Calculated properties

With r2SCAN+rVV10, we obtain for the band of the skeletal bend at CH bonded to two C (the lower in wavenumber of 2 such; one mode per cell) at the reacting site after the step O-H* + SiPh(OMe)3 → O-SiPh(OMe)2* + MeOH on SiO$_{2}$(101) (α-cristobalite, 4.9 single silanols/nm²) (cell area 1.6 nm²) (remark: not checked against measurements; the product may have lower forms) an absolute IR intensity A per cell (E-field perpendicular to the surface) of 0.8 km/mol.